Calculated properties

lead bromide (PbBr<sub>2</sub>) in P6<sub>3</sub>mc, 2D sheet, 1L by rev-vdW-DF2 → ionization energy 7.18 eV
rh-In<sub>2</sub>O<sub>3</sub>, (10-11) facet, film thickness 6.9 Å by GGA-PBE → calculated E<sub>g</sub> 1.62 eV [measured: bulk In2O3 (corundum (α), R-3c): optical gap 3.7 eV]
tin zinc selenide (SnZnSe<sub>2</sub>) in R3m, Bi at the Se position (BiSe) (next to 3 Sn), sublattice concentration 1/14 by PBE+D3(BJ) → unit-cell edge length a 3.989 Å, c-axis lattice parameter 23.50 Å, mean dopant-site bond length (CN = 3) 2.946 Å, relative change in mean atomic volume 0.513 %
GeSb<sub>2</sub>Se<sub>4</sub> in R3m, 2D sheet, 1L by r2SCAN+rVV10 → cleaving energy 0.34 J m-2
TiO<sub>2</sub>(B) in C2/m, (110) facet, film thickness 10.7 Å by RPBE → electron affinity χ 4.29 eV [measured: TiO2 (phase not stated): electron affinity 4.8 eV (single crystal, (110) face, derived from measured work function minus bulk Fermi level depth, UPS and conductivity)]
ordered Ge<sub>0.2</sub>Si<sub>0.8</sub> in Cm, As at the Ge position (AsGe) (site 2 of 2), sublattice concentration 1/6 by GGA-PBEsol → ΔE<sub>sub</sub> 0.46 eV
ZrSeTe in P3m1, 2D sheet, N = 3 layers by PBE+D3(BJ) → cleaving energy 0.51 J m-2
LuScSi<sub>2</sub>O<sub>7</sub> in C2, Cl at the O position (ClO) (site 3 of 4), sublattice concentration 1/21 by r2SCAN+rVV10 → net spin magnetisation per cell 1 μ_B, largest atomic spin magnetic moment 0.196 μ_B